Simulation summary

reaction BC* → B* + C* on Al-terminated γ-TiAl(110); rev-vdW-DF2 (remark: this method missed its lab check); forward activation barrier from the adsorbed reactant: 1.25 eV
splitting of surface-bound N2H4 into 2 surface-bound NH2 fragments on ruthenium(0001) with a pre-existing oxygen coverage of 11.8 atoms per nm², lateral cell area: 1.02 nm²; r2SCAN+rVV10//rev-vdW-DF2 (remark: the same calculation in rev-vdW-DF2 missed its lab check on clean surfaces' barriers; the layer rearranges into a higher form than its reference, and a lower one may exist); forward activation barrier from the adsorbed reactant: 1.02 eV; reverse barrier height, E_b,rev, from products at infinite separation on the surface: 2.07 eV; transition-state destabilisation relative to the clean surface, both energies referenced to the gas (positive = less stable): 0.87 eV